When trigonal SrMg2P2 [P-3m1, no. 164] is calculated with MACE-MPA-0 (machine-learned potential), the volume is 23 Å³ per atom. When SnSi2Ge3 [Cc] is calculated with DFT-r2SCAN, the hole mass (harmonic mean over directions) is 0.118 m_e.